Computed values

According to r2SCAN+rVV10, C4H6O3 (P2_1/c) has a ⟨q_Bader⟩(C) of 0.79 e, a ⟨q_Bader⟩(H) of 0.07 e and a ⟨q_Bader⟩(O) of -1.19 e.
At the DFT (r2SCAN) level, Y5RuIn4 (P4/mmm) shows a Drude plasma frequency of 3.39 eV, a vF,rms of 4.95 ×10⁵ m/s, a product of resistivity and mean free path of 24.9 ×10⁻¹⁶ Ω m², a smallest intraband plasma frequency of 2.89 eV, a largest intraband plasma frequency of 3.61 eV and a figure of merit ρλ along the optimal transport axis of 23.2 ×10⁻¹⁶ Ω m².
At the DFT (r2SCAN) level, intermetallic Ta6CrRu (I4/mmm) shows a tantalum 5d density of states at the Fermi energy per eV per tantalum atom of 0.48, a chromium 3d density of states at the Fermi energy per eV per chromium atom of 0.66 and a ruthenium 4d density of states at the Fermi energy per eV per ruthenium atom of 0.21.
According to DFT (r2SCAN), Ta2Cr4Ge3C3 (C2/c) has a (ρλ)_max (worst transport axis) of 32.1 ×10⁻¹⁶ Ω m².
At the DFT (r2SCAN) level, strontium yttrium iridium oxide (Sr3YIrO6) (R-3c) shows an occupation n_4d per Y atom of 1.3, a centroid of the occupied Y 4d PDOS (E_VBM = 0) of -3.93 eV, an occupation n_5d per Ir atom of 7.1, a centroid of the occupied Ir 5d PDOS (E_VBM = 0) of -2.59 eV, an occupation n_2p per O atom of 5.1 and a centroid of the occupied O 2p PDOS (E_VBM = 0) of -3.54 eV.
According to hybrid DFT (HSE06), cesium cerium cobalt fluoride (CsCeCo2F8) (R-3) has a size of the largest magnetic moment inside any cobalt atomic sphere of 2.54 Bohr magnetons and a size of the largest magnetic moment inside any cerium atomic sphere of 0.95 Bohr magnetons.
According to r2SCAN+rVV10, Ba2PtAs2 (C2/m) has an imaginary part of the interband dielectric function at 0.5 eV of 14, an imaginary part of the interband dielectric function at 0.75 eV of 12, an imaginary part of the interband dielectric function at 1 eV of 8.9, an imaginary part of the interband dielectric function at 1.25 eV of 9.2, an imaginary part of the interband dielectric function at 1.5 eV of 14 and an imaginary part of the interband dielectric function at 2 eV of 10.
At the DFT (r2SCAN) level, ordered V2W2.5Mo0.5 (C2/m) shows an intensity reflection coefficient at 450 nm of 55 %, an intensity reflection coefficient at 550 nm of 56 %, an intensity reflection coefficient at 633 nm of 59 % and an intensity reflection coefficient at 650 nm of 60 %.